First-principles data

Within hybrid DFT (HSE06), Fe3Se (Cmcm) (remark: doubtful: the run may have ended in a false, metastable or unconverged electronic or spin state) is found to have a lowest optical phonon frequency at Γ (imaginary shown as negative) of -396.7 1/cm. MnCo₃Fe₄B₄ (Amm2, orthorhombic) was studied in PET-OMat-S (machine-learned potential), where its lowest optical phonon frequency at Γ (imaginary shown as negative) equals 159.6 1/cm. Within DFT (r2SCAN), ScNaTe₂ (R3̄m, rhombohedral) is found to have a lowest optical phonon frequency at Γ (imaginary shown as negative) of 92.38 1/cm. Within DFT (PBEsol), Ni₃Pd₃FeMn (C2/m, monoclinic) is found to have a lowest optical phonon frequency at Γ (imaginary shown as negative) of 65.82 1/cm. Within DFT (LDA), NiCoFeV (Pmmm, orthorhombic) is found to have a lowest optical phonon frequency at Γ (imaginary shown as negative) of 197.8 1/cm. In₃B₂SbAs₄ (Imm2, orthorhombic) was studied in MACE-MPA-0 (machine-learned potential), where its lowest optical phonon frequency at Γ (imaginary shown as negative) equals 23.89 1/cm. Within DFT (PBEsol), Li2CN2 (I4/mmm) (-0.5% biaxial strain in the (001) plane) is found to have a lowest optical phonon frequency at Γ (imaginary shown as negative) of 287.9 1/cm, a mean clamped-ion dielectric constant of 2.768, an isotropically averaged refractive index n(λ → ∞) of 1.664 and an optical birefringence (extraordinary minus ordinary) of 0.455. HfReIr2Co2Al2 (P-4m2) was studied in MACE-MPA-0 (machine-learned potential), where its lowest optical phonon frequency at Γ (imaginary shown as negative) equals 73.61 1/cm. Within PET-MAD-S 1.6 (machine-learned potential), Zr7C3N4 (R-3m) is found to have a lowest optical phonon frequency at Γ (imaginary shown as negative) of 75.92 1/cm. Within DFT (PBEsol), AuNiNb₆ (Pm3̄, cubic) is found to have a lowest optical phonon frequency at Γ (imaginary shown as negative) of 91.75 1/cm. Within DFT (PBEsol), Na2CaSiSe4 (I-42m) (remark: doubtful: two programs disagree under PBEsol) is found to have a lowest optical phonon frequency at Γ (imaginary shown as negative) of -38.11 1/cm. C₁₂H₄Br₄O₂ (P2₁/c, monoclinic) (under 2 GPa pressure) was studied in rVV10, where its lowest optical phonon frequency at Γ (imaginary shown as negative) equals 43.77 1/cm. Within EAM (force field), Ti6CoCu (I4/mmm) is found to have a lowest optical phonon frequency at Γ (imaginary shown as negative) of 103.2 1/cm. Within MACE-MPA-0 (machine-learned potential), RbKTe5 (Cm) is found to have a lowest optical phonon frequency at Γ (imaginary shown as negative) of 28.97 1/cm. CdAs₂S₄ (R3̄m, rhombohedral) was studied in PET-MAD-S 1.6+D3(BJ) (machine-learned potential), where its lowest optical phonon frequency at Γ (imaginary shown as negative) equals 44.33 1/cm. Within SevenNet-0 (machine-learned potential), MoHf₇ (P4/mmm, tetragonal) is found to have a lowest optical phonon frequency at Γ (imaginary shown as negative) of 22.23 1/cm.